Computed values

With DFT-HSE06, we obtain for Nd on Cu's site in Cu2Al2SeS3 (space group C2) (remark: 4f levels left out) a charge-state transition level (-2/-1) referenced to the VBM of 2.79 eV and a charge-state transition level (-2/-1) under the CBM of 0.06 eV.
Calculations on the (10-11) surface of Zr5AlSn3 (space group P63/mcm) (ending in half a plane of Al over Zr) with DFT-r2SCAN yield a WF of 3.80 eV.
Calculations on the point defect V_O in orthorhombic Ga4SnO7 (space group Pmn21) (4b (0.14, 0.18, 0.65)) with DD-RSH-CAM (remark: further charges may be stable) yield a charge-state transition level (0/+2) referenced to the VBM of 2.54 eV and a charge-state transition level (0/+2) under the CBM of 2.63 eV.
Calculations on orthorhombic C4N6 (space group Cmce) with r2SCAN+rVV10 yield a heat of formation of 0.68 eV/atom.
Calculations on a (010)-oriented monoclinic CdZnTeSe surface (space group Cc) (outermost layer ZnSe, subsurface CdTe) with r2SCAN+rVV10 yield a mean in-plane tensile surface stress of 0.3 N/m.
Calculations on a (110)-oriented monoclinic EuAl3(BO3)4 surface (space group C2) (outermost layer O, subsurface O, B and O, from the bulk band edges) with DFT-HSE06 yield a VBM depth below vacuum of 8.92 eV.
With DFT-r2SCAN, we obtain for a (110)-oriented monoclinic Sc3SiSe2 surface (space group C2/c) (outermost layer half a plane of Se, subsurface Sc) a WF of 3.29 eV.
Calculations on Ag diffusion via vacancies in monoclinic Ag2B2SeS3 (space group C2) (ion charge: 1, path: the easiest) with HSE06 on a learned potential's paths yield a migration barrier of 0.23 eV.
With DFT-r2SCAN, we obtain for a statistically disordered mixed crystal of Te0.938Se0.062O3 (space group R-3c) a mean first-shell distance R for Te–O pairs of 1.92 Å and a mean first-shell distance R for Se–O pairs of 1.82 Å.
Calculations on Zr2PS2 (space group R-3m) with r2SCAN+rVV10 yield a relaxation strain of the exfoliated layer of 0.0 %, an interlayer d-spacing of the bulk of 8.94 Å and a shortest interatomic distance between layers of 3.62 Å.
Calculations on the point defect V_Se in monoclinic Ba2P2Se6 (space group P21/c) (4e site (0.33, 0.52, 0.26)) with DFT-HSE06 yield a charge-state transition level (+1/+2) referenced to the VBM of 0.15 eV, a charge-state transition level (+1/+2) under the CBM of 2.98 eV, a charge-state transition level (0/+1) referenced to the VBM of 0.34 eV and a charge-state transition level (0/+1) under the CBM of 2.79 eV.
With DFT-r2SCAN, we obtain for a (101)-oriented orthorhombic BaCaV2O7 surface (space group Pnma) (outermost layer 2 O, subsurface Ca) a surface relaxation Δz of the outer O atoms (relative to the slab center, outward positive) of 0.02 Å.
With r2SCAN+rVV10, we obtain for a (10-11)-oriented trigonal Ba3TeS2 surface (space group P-3m1) (outermost layer half a plane of Te, subsurface Ba, from the bulk band edges) a VBM depth below vacuum of 4.57 eV.
With r2SCAN+rVV10, we obtain for a statistically disordered mixed crystal of Mo0.95Pt0.05S2 (space group R3m) an enthalpy of mixing of 24.5 meV/atom, an alloy interaction parameter of 1.549 eV per shared site, a net spin magnetic moment per atom of 0.00 μB/atom, a crystal density of 5.02 g/cm^3 and a relative excess volume V^E/V_Vegard of 0.9 %.
With r2SCAN+rVV10, we obtain for PuI2 (space group P63mc) an E_exf of 13.8 meV/Å^2, an energy of exfoliation of 72 meV/atom, a density of states D(E_F) of the free-standing layer of 0.65 per eV per atom and a Φ_monolayer of 3.85 eV.
Calculations on the point defect V_La in monoclinic LaSbS2Br2 (space group P21/c) (4e site (0.38, 0.62, 0.26)) with DFT-HSE06 (remark: further charges may be stable) yield a charge-state transition level (-1/+1) referenced to the VBM of 0.75 eV, a charge-state transition level (-1/+1) under the CBM of 2.24 eV, a charge-state transition level (-3/-1) referenced to the VBM of 1.74 eV and a charge-state transition level (-3/-1) under the CBM of 1.25 eV.